Cd5HgS6 [P3m1, No. 156], neutral Hg-on-Cd antisite (site 4 of 5), 36-atom cell, from the pure elements
functional: PET-MAD-S 1.6 (machine-learned potential)
defect formation energy: 1.2 eV

ZrTi3Si8 [Amm2], neutral Ti vacancy (site 2 of 2), 36-atom cell, from the pure elements
functional: r2SCAN meta-GGA
defect formation energy: 2.9 eV

sinoite (Si2N2O), neutral missing Si atom, 30-atom cell, from the pure elements
functional: r²SCAN+D3(BJ)
remark: doubtful: it includes the strain energy of another functional's geometry
defect formation energy: 13.3 eV

cubic AlF3, neutral Li interstitial, 32-atom cell, F-rich
functional: GGA-PBE
remark: doubtful: it includes the strain energy of another functional's geometry
defect formation energy: 2.7 eV

Ge3Si3N8 [R3, No. 146], neutral Ge-on-Si antisite, 28-atom cell, from the pure elements
functional: PET-OMat-S+D3(BJ) (machine-learned potential)
defect formation energy: 2.3 eV

Cd3ZnSSe3 [R3m], neutral Zn vacancy, 32-atom cell, from the pure elements
functional: GGA-PBE
defect formation energy: 3.5 eV

hexagonal HgO, neutral H interstitial, 24-atom cell, O-rich
functional: r²SCAN+D3(BJ)
defect formation energy: -0.1 eV

In6PAs5 [Cm, No. 8], neutral P-on-As antisite (site 4 of 5), 36-atom cell, from the pure elements
functional: DFT-LDA
remark: doubtful: it includes the strain energy of another functional's geometry
defect formation energy: 0.1 eV

SnSb2Te4 [R-3m, No. 166], neutral Te-on-Sn antisite, 28-atom cell, from the pure elements
functional: rev-vdW-DF2
defect formation energy: 1.4 eV

RuO2 [P4_2/mnm, No. 136], neutral C interstitial, 24-atom cell, Ru-rich
functional: DFT-LDA
remark: doubtful: it includes the strain energy of another functional's geometry
defect formation energy: 2.4 eV

ZnInAlS4 [R3m, No. 160], neutral Al-on-Zn antisite, 28-atom cell, from the pure elements
functional: PBE+D3
remark: doubtful: it includes the strain energy of another functional's geometry
defect formation energy: -0.2 eV

Mg2Sc [P6_3/mmc, No. 194], neutral missing Sc atom, 24-atom cell, Mg-rich
functional: LAK
remark: doubtful: it includes the strain energy of another functional's geometry
defect formation energy: 1.9 eV

Mg6SbAs3 [Cm], neutral Mg vacancy (site 1 of 6), 30-atom cell, from the pure elements
functional: GGA-PBE
defect formation energy: 2.0 eV

Al3As2Sb [P3m1], neutral Al-on-Sb antisite, 24-atom cell, from the pure elements
functional: PET-OMAD-S (machine-learned potential)
defect formation energy: 2.2 eV

TiSiO4 [Pnc2, No. 30], neutral missing Ti atom, 24-atom cell, from the pure elements
functional: r2SCAN meta-GGA
remark: doubtful: it includes the strain energy of another functional's geometry
defect formation energy: 15.2 eV

TaSi3C2Ge2 [Pm, No. 6], neutral missing C atom (3-fold site), 32-atom cell, from the pure elements
functional: PET-OMAD-S (machine-learned potential)
defect formation energy: 1.6 eV

HfTiSe2Te2 [P3m1, No. 156], neutral Hf-on-Ti antisite, 24-atom cell, from the pure elements
functional: r²SCAN+D3(BJ)
defect formation energy: -0.6 eV

Al2SeS [P-6m2], neutral S vacancy, 32-atom cell, from the pure elements
functional: DFT-LDA
remark: doubtful: it includes the strain energy of another functional's geometry
defect formation energy: 4.0 eV

Mn2GaAlSn2 [P4mm, No. 99], neutral missing Ga atom, 24-atom cell, from the pure elements
functional: r2SCAN meta-GGA
defect formation energy: 1.0 eV

In2AlPAs2 [Cm, No. 8], neutral missing P atom, 36-atom cell, from the pure elements
functional: MACE-MPA-0 (machine-learned potential)
defect formation energy: 2.3 eV

NbWSe4 [P-6m2], neutral Se vacancy (next to 3 W), 24-atom cell, from the pure elements
functional: rev-vdW-DF2
remark: doubtful: it includes the strain energy of another functional's geometry
defect formation energy: 3.7 eV

ZrNbC2 [R-3m, No. 166], neutral Nb-on-Zr antisite, 28-atom cell, from the pure elements
functional: PET-MAD-S 1.6 (machine-learned potential)
defect formation energy: 0.9 eV

W2Se3Te [P3m1], neutral Se vacancy (site 3 of 3), 24-atom cell, from the pure elements
functional: r²SCAN+rVV10
remark: doubtful: it includes the strain energy of another functional's geometry
defect formation energy: 3.6 eV

InGaAsSb [Pm], neutral Ga-on-In antisite (site 2 of 2), 32-atom cell, from the pure elements
functional: GGA-PBE
remark: doubtful
defect formation energy: -0.2 eV